DFT results

According to LMBJ, cubic SrMgTi2O6 (Fm-3m) (remark: doubtful) has a hole mass (harmonic mean over directions) of 1.451 m_e. According to rVV10, rhombohedral Pb2As2STe4 (R3m) has a formation energy of -0.17 eV per atom.